Formula	Symmetry	Case	Functional	Remark	Result
TaPtSe2Te2	P2/m	-	optB88-vdW	-	formation energy -0.36 eV atom⁻¹
PtMn	P4/mmm	at 10 GPa, started as P4/mmm	MACE-MPA-0 (machine-learned potential)	-	enthalpy per atom referenced to the CsCl-type polymorph -2.760 meV per atom
Zn3Rb2GeAs4	C222, No. 21	+1% isotropic strain within the (001) plane	DFT (PBEsol)	doubtful	density of electronic states g(E) within roughly 0.2 eV on either side of the Fermi level 0.120 states/eV per atom
ordered Sn0.5Ge0.5O2	P-421m, No. 113	-	DFT (PBE)	-	mean atomic volume 11.3 Å³/atom
ordered Sn1.5Ge1.5N4	C2, No. 5	[100] axis strained uniaxially by -0.5%	DFT (r2SCAN)	-	unit-cell parameter a 9.970 Å; cell parameter along the b axis 7.222 Å; lattice constant c 7.000 Å; theoretical density 6.257 g/cc; nearest-neighbor distance averaged over all atoms 1.887 Å; minimum distance from Sn to its nearest neighbors 2.015 Å
K6Si2O7	P21/c	-	HSE03	-	calculated minimum direct band gap 4.988 eV
Zr2Pb4Sb2O13	Imm2, No. 44	[100] axis strained uniaxially by -1.2%	DFT (r2SCAN)	-	strain energy 1.436 meV per atom; uniaxial stress (tension positive) -2.480 GPa
ordered Hf0.4Zr0.6O2	I4/mmm, No. 139	+1.5% isotropic strain within the (001) plane	DFT (PBE)	-	(001) out-of-plane strain -0.501 %
InCuNa2P2	P-4m2, No. 115	-	PET-OMAD-S (machine-learned potential)	-	bulk elastic modulus 44 GPa
Ru2CoSi6	P-3m1, No. 164	with the lattice vectors of CoNi2Si6	DFT (PBE)	-	nearest-neighbor distance averaged over all atoms 2.291 Å; average of the 8 shortest interatomic distances from the Ru site 2.376 Å
ordered Mg0.5Zn0.5O	Cm, No. 8	[001] axis strained uniaxially by +3%	DFT (PBE)	-	orientationally averaged effective hole mass (harmonic average) 0.904 m_e; strain energy 3.991 meV per atom; uniaxial stress (tension positive) 3.564 GPa
Li2HOI	Pnma, No. 62	+3.6% [100]/[010] shear strain	PBE0@PBE	-	calculated minimum direct band gap 6.118 eV